DFT results

Mo1 Rh1 Zr2 (110) [Fm-3m, No. 225], 9.2 Å thick layer
functional: PET-MAD-S 1.6 (machine-learned potential)
surface energy: 2.36 J/m²

As1 Ca1 Cu1 (110) [I41md, No. 109], 5.8 Å thick layer
functional: DFT-r2SCAN
surface energy: 0.84 J/m²

Ag1 Ti1 Zr1 (101) [P4/nmm, No. 129], 9.7 Å thick layer
functional: DFT-PBEsol
surface energy: 1.94 J/m²

Au1 Cu3 In1 (100) [Imma, No. 74], 8.2 Å thick layer
functional: DFT-r2SCAN
surface energy: 1.25 J/m²

TiGe [Cmcm], (001) surface, 9.2 Å film
functional: DFT-r2SCAN
surface energy: 1.48 J/m²

Ag2 Ge1 S4 Sr1 (001) [I222, No. 23], 11.4 Å thick layer
functional: DFT-PBEsol
surface energy: 0.36 J/m²

In2 La1 Y1 Zn2 (11-20) [P-3m1, No. 164], 7.0 Å thick layer
functional: vdW-DF3-opt2
remark: doubtful: it includes the strain energy of another functional's geometry
surface energy: 1.24 J/m²

Cd3 K2 P4 Sn1 (010) [Cm, No. 8], 8.6 Å thick layer
functional: DFT-PBEsol
surface energy: 0.51 J/m²

Co1 Cu1 La2 O6 (11-20) [R-3, No. 148], 5.5 Å thick layer
functional: DFT-PBEsol
surface energy: 0.90 J/m²

Ge1 Ni1 Zr1 (010) [Pnma, No. 62], 3.9 Å thick layer
functional: PET-OMat-S (machine-learned potential)
surface energy: 1.77 J/m²

AgAl [C2/m], (100) surface, 4.1 Å film
functional: DFT-HSE06
remark: doubtful: it includes the strain energy of another functional's geometry
surface energy: 1.04 J/m²

Ni5 Ta2 (110) [Ibam, No. 72], 11.0 Å thick layer
functional: MS0
remark: doubtful: it includes the strain energy of another functional's geometry
surface energy: 2.46 J/m²

Ba1 F1 S1 (100) [C2/m, No. 12], 5.9 Å thick layer
functional: DFT-r2SCAN
surface energy: 0.68 J/m²

Pd1 Se1 Y2 (11-20) [R-3m, No. 166], 3.9 Å thick layer
functional: DFT-r2SCAN
surface energy: 0.97 J/m²

Pb1 Se2 Sn1 (001) [Cmmm, No. 65], 15.1 Å thick layer
functional: BEEF-vdW
remark: doubtful: it includes the strain energy of another functional's geometry
surface energy: 0.25 J/m²

monoclinic ZrO2 (110) [P21/c, No. 14], 10.9 Å thick layer
functional: DFT-r2SCAN
surface energy: 1.46 J/m²
expt.: ZrO2 (monoclinic, P21/c): mean surface energy 1.9 J/m² (surface enthalpy, derived from calorimetric data)

C2 N1 Ti3 (010) [Immm, No. 71], 10.6 Å thick layer
functional: SevenNet-0 (machine-learned potential)
surface energy: 1.78 J/m²

In1 Sn1 (11-20) [P-6m2, No. 187], 9.7 Å thick layer
functional: PET-MAD-S 1.6 (machine-learned potential)
surface energy: 0.34 J/m²

Co1 Pd2 (001) [I4/mmm, No. 139], 16.6 Å thick layer
functional: DFT-r2SCAN
surface energy: 1.43 J/m²

I5 Na4 Rb1 (110) [C2/m, No. 12], 8.8 Å thick layer
functional: r²SCAN+rVV10
surface energy: 0.30 J/m²

Ga2 Ge1 Rh2 (10-10) [P-3m1, No. 164], 14.3 Å thick layer
functional: DFT-HSE06
remark: doubtful: it includes the strain energy of another functional's geometry
surface energy: 1.50 J/m²

Al2 As3 In3 P2 (100) [Imm2, No. 44], 6.2 Å thick layer
functional: PET-OMat-S+D3(BJ) (machine-learned potential)
surface energy: 0.85 J/m²

Ga2 Zr1 (010) [Cmmm, No. 65], 6.4 Å thick layer
functional: DFT-r2SCAN
surface energy: 1.24 J/m²

wolframite InTaO4 [P2/c], (001) surface, 5.2 Å film
functional: TPSS
remark: doubtful: it includes the strain energy of another functional's geometry
surface energy: 1.21 J/m²